Computed values

compound; theory; result
1L-WSeTe/1L-MoS2; r2SCAN+rVV10; "interlayer binding energy 18.0 meV/Å^2; van der Waals gap 3.65 Å; interface dipole Δ -0.140 eV"
PaOBr3(001)/InP(110); r2SCAN+rVV10 with HSE06 band edges; "valence band offset ΔE_v (positive if lower in InP) -1.81 eV; conduction band offset ΔE_c (positive if lower in InP) -0.393 eV"
TiSi2(111) [Fddd] grown on Y2BiO2(101), lattice match 3; r2SCAN+rVV10; "interfacial work of separation 1.23 J/m2; shortest nearest-neighbor distance across the interface 1.71 Å; Φ(TiSi2) − Φ(Y2BiO2) 2.40 eV"
Ni(111) coating on InTaO4(010); r2SCAN+rVV10; interlayer distance at the interface 1.82 Å